Task: estimate the rigid-ion Morse (force field) result for Si<sub>3</sub>GeO<sub>8</sub> (space group Cc, monoclinic).
Answer: alloy formation enthalpy from the C2/c parent compounds SiO<sub>2</sub> and GeO<sub>2</sub> 7.569 meV per atom